Compound, Symmetry, System, Theory, Remark, Result
L12-ordered CuAu3, -, r2SCAN structure, r2SCAN + Boltzmann transport with a constant mean free path, "this method missed its lab check; the bands' parts of the mean Hall coefficient nearly cancel, so unequal scattering could change even its sign", "295 K ordinary Hall coeff. (low field, − for electrons, + for holes) -0.697 ×10⁻¹⁰ m³/C"
Pd2B, "Pnnm, #58", "r2SCAN structure, axes c < a < b", HSE06 + Boltzmann transport with a constant mean free path, the same calculation in r2SCAN missed its lab check; so anisotropic that a polycrystal's value can lie far from the mean, "low-field Hall coefficient R0 for H ∥ a at T = 295 K 2.34 ×10⁻¹⁰ m³/C; normal Hall coefficient at 295 K (low field along b, negative for n-type conduction) -0.130 ×10⁻¹⁰ m³/C; RH (ordinary, B → 0, B ∥ c, T = 295 K, negative if electron-like) 0.808 ×10⁻¹⁰ m³/C; ordinary Hall effect (OHE) coefficient averaged over orientations at 295 K (weak field, negative for electrons) 1.00 ×10⁻¹⁰ m³/C"